First-principles data

Within HSE06, the (11-20) surface of ZrTiAs2 (P-3m1) (9.2 Å film) is found to have a theoretical Eg of 0.00 eV.

Within HISS, CuAlSSe (010) (Cc) (7.6-Å-thick slab) is found to have a theoretical Eg of 3.36 eV.

Within AM05, Mg2CdZn2Te5 (100) (I-4m2) (6.7-Å-thick slab) is found to have a theoretical Eg of 1.96 eV.

Within HSE06, PoGa2Se4 (100) (I4/m) (7.5-Å-thick slab) is found to have a theoretical Eg of 2.22 eV.

Ag7Cu2 (100) (P-1) (19.2-Å-thick slab) was studied in HISS, where its theoretical Eg equals 0.00 eV.

Within r2SCAN-L, ScZrRu2 (110) (Fm-3m) (9.0-Å-thick slab) is found to have a theoretical Eg of 0.00 eV.

The (110) surface of Ti4MoNi (P4/mmm) (6.6 Å film) was studied in r2SCAN, where its theoretical Eg equals 0.00 eV.

Hf2VS2Se4 (Cm) was studied in rev-vdW-DF2, where its theoretical Eg equals 0.00 eV.

The (001) surface of RhPt8Pd2 (C2/m) (11.9 Å film) was studied in HSE06, where its theoretical Eg equals 0.00 eV.

indium(III) antimonide-IV (Cmcm) was studied in LDA, where its theoretical Eg equals 0.00 eV. As measured, InSb (zincblende, F-43m) has a band gap of 0.17 eV (300 K).

Within BEEF-vdW, AgZnInSe3 (Cm) (remark: doubtful: the gap is so narrow that the bands may be crossed or inverted) is found to have a theoretical Eg of 0.04 eV.

Within PBEsol, Ag3SeF2 (Immm) is found to have a theoretical Eg of 0.00 eV.

Within HSE06+D3(BJ), a sheet of GaAlSe3 (C2/m) (1 layer) is found to have a theoretical Eg of 2.72 eV.

Within r2SCAN, a (001) surface slab of Ir2O2F3 (~11 Å thick, indexed on the ordered crystal's axes) is found to have a theoretical Eg of 0.00 eV.

Within HSE06, RuPtZnAl (110) (F-43m) (17.0-Å-thick slab) is found to have a theoretical Eg of 0.00 eV.

Within HISS, TaTiCo4Al10 (C2/m) is found to have a theoretical Eg of 0.00 eV.

Within TASK, a two-dimensional (2D) nanosheet of bismuth selenoiodide (P21/m) (1 monolayer) is found to have a theoretical Eg of 2.51 eV. Experiment gives bulk BiSeI (Pnma) an optical gap of 1.28 eV (optical absorption).

Within GW (G₀W₀@PBE), α-lithium gallium oxide is found to have a theoretical Eg of 6.05 eV. In the lab, LiGaO2 (Pna21) shows a band gap of 5.2 eV.

terbium dodecaboride (001) (Fm-3m) (7.4-Å-thick slab) was studied in PBEsol, where its theoretical Eg equals 0.00 eV. In experiments on bulk TbB12 (UB12 type, Fm-3m), the band gap is 0 eV (metallic, no gap).

Within SOGGA, a two-dimensional (2D) nanosheet of HfTaTi2Se8 (C2/m) (1 monolayer) is found to have a theoretical Eg of 0.00 eV.

scandium(III) telluride (100) (Fddd) (6.1-Å-thick slab) was studied in HSEsol, where its theoretical Eg equals 0.97 eV.

Within HSE12s, the (100) surface of InAl2NP2 (Imm2) (9.4 Å film) is found to have a theoretical Eg of 2.10 eV.

Within v2-sregTM, ScGeTe (P4/nmm) is found to have a theoretical Eg of 0.00 eV.

Within r2SCAN+D3(BJ), Au2SbF8 (C2/m) is found to have a theoretical Eg of 0.00 eV.

CdHg2Zn2Se5 (010) (Imm2) (6.3-Å-thick slab) was studied in LDA, where its theoretical Eg equals 0.97 eV.

Within DSH, Ba3PbO4 (Amm2) is found to have a theoretical Eg of 3.40 eV.

A two-dimensional (2D) nanosheet of Ti2PdS6 (P-1) (2L) was studied in r2SCAN+D3(BJ), where its theoretical Eg equals 0.49 eV.

Within PBEsol, a (001) surface slab of Zr3Se4 (thickness: approx. 12 Å) is found to have a theoretical Eg of 0.00 eV.

The (100) surface of Ni7GaP2 (I4/mmm) (3.6 Å film) was studied in optPBE-vdW, where its theoretical Eg equals 0.00 eV.

RuNi3Al4 (110) (P4/mmm) (10.4-Å-thick slab) was studied in HSE06, where its theoretical Eg equals 0.00 eV.

InSbNb2O8 (C2) was studied in PBEsol, where its theoretical Eg equals 1.03 eV.

HgTl4S2 (100) (P-1) (15.5-Å-thick slab) was studied in HISS+SOC, where its theoretical Eg equals 1.59 eV.